Simulation summary

crystal & symmetry & system & theory & remark & result \\
\hline
(0001) face of ruthenium with 25% of its hcp hollows filled by oxygen in a 2×2 superstructure & - & surface Ru atom (bonded to 9 Ru, and to O of the adsorbate; 1.2 Å below the adsorbate-free surface's top heavy atom) beside intact adsorbed (3-aminopropyl)triethoxysilane, coverage 0.57 per nm² & r2SCAN ΔSCF on r2SCAN+rVV10 geometries & its lab check passed, but had no case like this & core-level Ru 3d5/2 binding energy (from the Fermi level, calibrated to one measured line) 279.59 eV; core-level Ru 3d5/2 binding-energy shift (relative to the substrate's own line) -0.41 eV; initial-state part of the Ru 3d5/2 shift (relative to the substrate's own line) -0.34 eV; final-state (screening) part of the Ru 3d5/2 shift (relative to the substrate's own line) -0.07 eV \\
reaction Ti(N(CH3)2)4(g) + SiH4(g) → TiSi(s) + 4 CH3NCH2(g) + 4 H2(g) & - & - & ωB97M-V with measured sublimation enthalpies and rev-vdW-DF2's formation energy of the solid & this method missed its lab check & reaction enthalpy at 298 K 3.63 eV \\
TaP & #109 & self-supporting film (orientation (001), thickness 1.14 nm), 8 atomic layers, unlike faces with the top one Ta-terminated, with 9 F atoms/nm² adsorbed in an ordered layer on the top face & PBEsol on rescaled r2SCAN geometries & this method missed its lab check on elements' work functions & work function (mean of the top and bottom faces) 5.44 eV \\
Y-substituted cubic SrTiO$_3$ (Pm-3m) ([Y] = 6.2×10²⁰ cm⁻³, 3.7% of Sr sites) & - & periodic array of neutral dopants, at the undoped r2SCAN lattice, no spin-orbit coupling & DFT (r2SCAN) & not checked against measurements; forms that distort the whole host were lower & shift of the valence band edge on doping (aligned at the host's cores) -0.023 eV; spectral weight kept by the valence band edge 99 %; share of the valence band edge on Y 0.1 %; shift of the conduction band edge on doping (aligned at the host's cores) 0.039 eV; spectral weight kept by the conduction band edge 100 %; share of the conduction band edge on Y 0.2 % \\
gas-phase ion-pair formation e⁻ + MoCl$_5$(py) → MoCl$_4$(py)⁺ + Cl⁻ + e⁻ & - & py: pyridine & r2SCAN-D4//ωB97X-D3(BJ) & not checked against measurements & thermochemical threshold energy at 0 K 6.31 eV \\
amorphous SiO$_2$ with a free OH coverage of 1.4 per nm² & - & reaction Si(HCOO)* + HCOOH(g) → Si(HCOO)2* + H* (on O) at a top Si atom (originally bonded to 4 O), 1.45 nm² cell & RPBE//r2SCAN+rVV10 & not checked against measurements; a state may be metastable; another Si also takes a fifth neighbour, which the equation doesn't show; one patch of a glass that a learned potential made; the site is in a strained three-membered ring; the surface is metastable, as it has a lower form & reaction energy of the ligand's uptake 0.03 eV \\
wurtzite GaN & P63mc & La on Ga's site, charge +1, 1 unpaired electron, no free-carrier scattering, 1e20 defects/cm³, averaged over directions & HSE06 (partly with r2SCAN force constants) + T-matrix and Boltzmann transport & the same calculation in r2SCAN missed its lab check on dopants that give free carriers; the defect's scattering is probably a little low; leaves out scattering by the defect's spin or reorientation; rough, as its electronic state depends on the k-points & lattice thermal conductivity at 300 K (free paths limited by boundaries to 20 nm) 15.4 W/(m K); lattice thermal conductivity at 300 K (free paths limited by boundaries to 100 nm) 30.1 W/(m K); lattice thermal conductivity at 300 K (free paths limited by boundaries to 1000 nm) 45.9 W/(m K) \\
Cu2O & Pn-3m & vacancy of Cu, net spin 1 μB at charge 0 and 0 μB at charge -1, in a metastable form at charge 0 & HISS & this method missed its lab check & transition level above valence band (0/-1) 0.48 eV; transition level below conduction band (0/-1) 2.37 eV \\
gas-phase reaction Li(Me-amd) → Li + Me-amd & - & Me-amd: N,N'-dimethylacetamidinato & a collision-limit estimate on CCSD(T)//PBE0-D3(BJ) & not checked against measurements; the program warned about an electronic state & log10 of an upper bound on the high-pressure rate constant in s⁻¹ (200 °C) -24.2; log10 of an upper bound on the high-pressure rate constant in s⁻¹ (300 °C) -17.1; log10 of an upper bound on the high-pressure rate constant in s⁻¹ (400 °C) -12.1 \\
hydroxylated hexagonal La$_2$O$_3$(0001) surface with 10.0 OH/nm² & - & band of the bend of OH bonded to three La (the 4th highest in wavenumber of 4 such; one mode per cell) at the reacting site before the step O-H* + HfCl4 → O-HfCl3* + HCl, 1.2 nm² cell & rev-vdW-DF2 & such values missed their lab check in r2SCAN+rVV10; one of several forms of this termination & harmonic wavenumber 499 cm-1 \\
dissociation step [Au(C$_2$H$_9$N$_2$)(OH)]⁺ = [Au(C$_2$H$_8$N$_2$)(OH)] + H⁺ (aqueous) & - & ligand, in any protonation state: ethylenediamine & ωB97M-V/SMD//B3LYP-D4 with no outer waters and a literature proton hydration energy & this method missed its lab check; the method's mean absolute error on like measurements is 4.1 log units & pKa at 25 °C 5.6; standard Gibbs energy of reaction at 25 °C 31.9 kJ/mol \\
SF$_6$ adsorbed on bare rutile-phase SnO$_2$(110) & - & coverage 0.78 per nm², intact & rev-vdW-DF2//r2SCAN+rVV10 & not checked against measurements; depends on the slab's thickness & adsorption energy (negative if bound) -0.33 eV \\
reaction Ni(iPr-amd)2(g) + AlH(CH3)2(g) → NiAl(s) + HiPr-amd(g) + CH3CHCH2(g) + CH3CCH(g) + CH3CN(g) + HCN(g) + 5/2 H2(g) + CH4(g) & - & HiPr-amd: N,N'-diisopropylacetamidine, iPr-amd: N,N'-diisopropylacetamidinate & ωB97M-V with measured sublimation enthalpies and rev-vdW-DF2's formation energy of the solid & this method missed its lab check & reaction enthalpy at 298 K 2.14 eV \\
zinc blende Ge$_{0.5}$Si$_{0.5}$ & - & point defect $\mathrm{S_{Ge}}$, ordered model, neutral, 1e20 defects/cm³ & HSE06 (partly with r2SCAN force constants) + T-matrix and Boltzmann transport & the same calculation in r2SCAN missed its lab check; rough, as its electronic state depends on the k-points; the real, disordered material conducts heat much less well; rough, as a distortion around the defect is nearly unstable; the force constants are rough & mean phonon-defect scattering rate from the force-constant change alone (0.5 THz) 1.5 ns⁻¹; mean phonon-defect scattering rate from the force-constant change alone (1 THz) 88 ns⁻¹; mean phonon-defect scattering rate from the force-constant change alone (1.5 THz) 440 ns⁻¹; mean phonon-defect scattering rate from the force-constant change alone (2 THz) 130 ns⁻¹; mean phonon-defect scattering rate from the force-constant change alone (3 THz) 98 ns⁻¹; mean phonon-defect scattering rate from the force-constant change alone (4 THz) 93 ns⁻¹ \\
HfSi2 & Cmcm & free-standing 2.43 nm thick (010) film, 16 atomic layers, both faces Si-terminated and cut 2.10 Å above the next Hf layer, 300 K, current along [100] & PBEsol on rescaled r2SCAN geometries & not checked against measurements & ballistic conductance per width (Fermi level shifted by -0.2 eV) 14.4 G₀/nm; ballistic conductance per width (Fermi level shifted by -0.1 eV) 13.9 G₀/nm; ballistic conductance per width (Fermi level shifted by +0.1 eV) 12.1 G₀/nm; ballistic conductance per width (Fermi level shifted by +0.2 eV) 12.8 G₀/nm \\
SiC & #216 & in uniaxial strain normal to (100), lateral lattice held & DFT (r2SCAN) & - & true tensile stress (at 1.2% tensile strain) 4.94 GPa; true tensile stress (at 3% tensile strain) 12.2 GPa; true tensile stress (at 6% tensile strain) 23.9 GPa; true tensile stress (at 9% tensile strain) 35.0 GPa; true tensile stress (at 12% tensile strain) 45.4 GPa; true tensile stress (at 15% tensile strain) 55.1 GPa \\